DFT results

Formula & Space group & Method & Remark & Explicit (electron-phonon) part of the temperature derivative of the energy gap at 300 K [meV/K] & Fixed-lattice el-ph contribution to ΔEg(ZPR) [meV] & Vibrational correction to the static bandgap at 300 K without lattice expansion [meV] \\
\hline
BaCaGa4O8 & Imm2 & r2SCAN meta-GGA & - & -1.10 & -471 & -678 \\
SrCaSb & I4/mmm & r2SCAN meta-GGA & - & -0.23 & -45 & -95 \\
InGa7N8 & Cm & r2SCAN meta-GGA & - & -0.26 & -174 & -218 \\
TmAcW2N6 & C2/c & r2SCAN meta-GGA & 4f levels left out & -0.49 & -290 & -383 \\